Computed values

Crystal & Space group & Case & Theory & Remark & Relative energy vs. the P3m1 polymorph [meV/atom] \\
\hline
6H-SiC & P6$_{3}$mc, #186 & initial space group P63mc & DFT (PBE) & doubtful: it includes the strain energy of another functional's geometry & -0.29 \\